DFT results

At the r²SCAN level, wurtzite GaN alloyed with B at 8.33% of the cation sites ((0001) film, in-plane biaxial strain 0%, a single quasi-random Ga44B4N48 configuration) (remark: not checked against measurements) shows a piezoelectric coupling coefficient k_t^2 of 0.7 %.
At the r²SCAN level, (Zn, Mo)-codoped w-AlN with Zn on 12.5% and Mo on 4.17% of cation sites (fully relaxed, single Al40Zn6Mo2N48 SQS) (remark: the same calculation in r2SCAN+rVV10 missed its lab check) shows a piezoelectric coupling coefficient k_t^2 of 6.3 %.
According to r²SCAN, wurtzite Al0.75Sc0.25N with B on 8.33% of the cation sites (stress-free, one quasi-random Al32Sc12B4N48 cell) (remark: the same calculation in r2SCAN+rVV10 missed its lab check) has a piezoelectric coupling coefficient k_t^2 of 14.8 %.
At the PBEsol level, wurtzite GaN alloyed with Sc at 33.3% of the cation sites ((0001) film, in-plane biaxial strain +3%, a single quasi-random Ga32Sc16N48 configuration) (remark: not checked against measurements) shows a piezoelectric coupling coefficient k_t^2 of 25.4 %.
According to PBEsol, wurtzite Al0.83Sc0.17N alloyed with Y at 16.7% of the cation sites (fully relaxed, single Al32Sc8Y8N48 SQS) (remark: the same calculation in r2SCAN+rVV10 missed its lab check) has a piezoelectric coupling coefficient k_t^2 of 18.7 %.
At the LDA level, wurtzite AlN alloyed with B at 16.7% of the cation sites ((0001) film, in-plane biaxial strain -2%, a single quasi-random Al40B8N48 configuration) (remark: the same calculation in r2SCAN+rVV10 missed its lab check; linear only in small strains; functionals disagree widely) shows a piezoelectric coupling coefficient k_t^2 of 1.6 %.
At the HSE06 level, wurtzite AlN with compensating vacancies on 2.08% of the cation sites and compensating vacancies on 2.08% of the N sites (stress-free, Al47N47 cell) (remark: the same calculation in r2SCAN+rVV10 missed its lab check) shows a piezoelectric coupling coefficient k_t^2 of 7.6 %.
At the r2SCAN+rVV10 level, wurtzite AlN alloyed with Dy at 25% of the cation sites (fully relaxed, single Al36Dy12N48 SQS) (remark: this method missed its lab check) shows a piezoelectric coupling coefficient k_t^2 of 10.3 %.
At the HSE06 level, wurtzite ZnO with Mg on 41.7% of the cation sites (stress-free, one quasi-random Zn28Mg20O48 cell) (remark: not checked against measurements) shows a piezoelectric coupling coefficient k_t^2 of 12.3 %.
At the HSE06 level, (Zn, Ta)-codoped w-GaN with Zn on 33.3% and Ta on 16.7% of cation sites (fully relaxed, single Ga24Zn16Ta8N48 SQS) (remark: not checked against measurements) shows a piezoelectric coupling coefficient k_t^2 of 4.6 %.
At the PBEsol level, wurtzite AlN with Ca on 16.7% of the cation sites and Si on 16.7% of the cation sites ((0001) film at 0% biaxial strain, one quasi-random Al32Ca8Si8N48 cell) (remark: the same calculation in r2SCAN+rVV10 missed its lab check) shows a piezoelectric coupling coefficient k_t^2 of 4.8 %.
At the r²SCAN level, wurtzite GaN with Sc on 66.7% of the cation sites (stress-free, one quasi-random Sc32Ga16N48 cell) (remark: not checked against measurements) shows a piezoelectric coupling coefficient k_t^2 of 36.7 %.
According to LDA, Si-doped wurtzite AlN with Si on 6.25% of cation sites and charge-compensating vacancies on 2.08% of cation sites ((0001) film, in-plane biaxial strain +3%, a single quasi-random Al44Si3N48 configuration) (remark: the same calculation in r2SCAN+rVV10 missed its lab check) has a piezoelectric coupling coefficient k_t^2 of 18.2 %.
According to PBEsol, wurtzite Al0.67Sc0.33N with P on 4.17% of the anion sites (stress-free, one quasi-random Al32Sc16P2N46 cell) (remark: the same calculation in r2SCAN+rVV10 missed its lab check) has a piezoelectric coupling coefficient k_t^2 of 16.1 %.
According to LDA, wurtzite GaN alloyed with Er at 16.7% of the cation sites (fully relaxed, single Ga40Er8N48 SQS) (remark: not checked against measurements) has a piezoelectric coupling coefficient k_t^2 of 5.4 %.
At the r2SCAN+rVV10 level, (Zn, Ta)-codoped w-AlN with Zn on 16.7% and Ta on 8.33% of cation sites (fully relaxed, single Al36Zn8Ta4N48 SQS) (remark: this method missed its lab check) shows a piezoelectric coupling coefficient k_t^2 of 7.3 %.